Computed values

Formula; System; Functional; Remark; Stable charge with the Fermi level at the VBM of GaN [e]; Stable charge with the Fermi level at the CBM of GaN [e]
an O vacancy near the interface of SiO2 on GaN(1-100); 2.2 Å into the amorphous SiO2 from interface 2, at a site bonded to 2 Si; HISS; "one site in one model; shallow levels aren't counted"; 2; 0.00
O-vacancy defect near the interface between Al2O3 and GaN(0001); depth 4.8 Å in a-Al2O3 from interface 1 with the Ga face (0001) of GaN, site with 3 Al neighbours; r²SCAN; "one site in one model; shallow levels aren't counted; a lower structure may be missing"; 2; 0.00